We ran r²SCAN on tetragonal Cu1 V1 Zn6 in P4/mmm and found that its resistivity times mean free path along worst axis is 18.0 ×10⁻¹⁶ Ω m².
When Ca2TeS in P63/mmc is calculated with r²SCAN+rVV10, the formation energy is -2.14 eV per atom.